DFT results

When In6As5N in P31m (+1% biaxial strain in the (10-10) plane, other dimensions held) is calculated with r²SCAN+D4, the energy relative to the unstrained cell is 2.423 meV/atom and the mean in-plane stress, positive in tension is 1.507 GPa.
When Rb6Cl2I3Br in C2 is calculated with DFT (r2SCAN), the mean electronic relative permittivity is 2.492 and the long-wavelength refractive index (mean over directions) is 1.579.
When Ga2InAsSb2 in Imm2 is calculated with DFT (r2SCAN), the lattice constant a is 4.338 Å, the lattice constant b is 4.314 Å, the lattice constant c is 18.44 Å, the density is 5.511 g/cm³, the mean distance to the nearest neighbour is 2.612 Å and the mean distance from In to its 4 nearest neighbours is 2.724 Å.
When BaMgTeSe in Pm is calculated with r²SCAN+D4, the static permittivity is 15.
We ran OFR2 on B19 NbPt and found that its density of states within about 0.2 eV of the Fermi level is 0.844 states/eV per atom and its mean Fermi velocity is 4.224 10⁵ m/s.
We ran rVV10 on VCr3B2 in Fmm2 and found that its density of states within about 0.2 eV of the Fermi level is 0.867 states/eV per atom.
When NbGe2 (niobium digermanide) in Fddd is calculated with PET-OMat-S (machine-learned potential), the bulk modulus is 142 GPa.
When AcAg2BS4 in I222 (-2.4% uniaxial strain along [100]) is calculated with hybrid DFT (HSE06), the lowest optical phonon at the zone centre (negative if imaginary) is 27.24 cm⁻¹.
We ran hybrid DFT (HSE06) on ordered NaGaSe0.5Te1.5 in C2 and found that its theoretical smallest direct gap is 2.443 eV.
We ran PET-OMat-S (machine-learned potential) on InAl2NP2 in Imm2 (+3% biaxial strain in the (001) plane, other dimensions held) and found that its energy relative to the unstrained cell is 19.78 meV/atom and its mean in-plane stress, positive in tension is 5.340 GPa.
We ran SevenNet-0 (machine-learned potential) on ordered In0.5Al0.5P in P-4m2 (P = 1 GPa) and found that its lowest optical phonon at the zone centre (negative if imaginary) is 58.55 cm⁻¹.
We ran DFT (PBEsol) on BAl3P3As in Pmm2 and found that its hole mass (harmonic mean over directions) is 0.307 m_e, its shear modulus (Hill average) is 51.11 GPa, its Young's modulus (Hill average) is 129.8 GPa, its Poisson's ratio (Hill average) is 0.270 and its Vickers hardness (empirical estimate) is 7.718 GPa.
When VAu5 in P2/m ((001) in-plane biaxial strain of +1.5%) is calculated with hybrid DFT (HSE06), the volume is 18 Å³ per atom.
When Ga5AlAs4Sb2 in Pmm2 (on the lattice of Ga5AlP4Sb2) is calculated with DFT (PBEsol), the lowest optical phonon at the zone centre (negative if imaginary) is 42.84 cm⁻¹.
We ran vdW-DF-cx on Ca2InNi2 in Immm and found that its volume is 20 Å³ per atom.
We ran DFT (PBEsol) on K2LiScI2Br4 in I4/m ((110) in-plane biaxial strain of -0.75%) and found that its energy relative to the unstrained cell is 0.401 meV/atom and its mean in-plane stress, positive in tension is -0.282 GPa.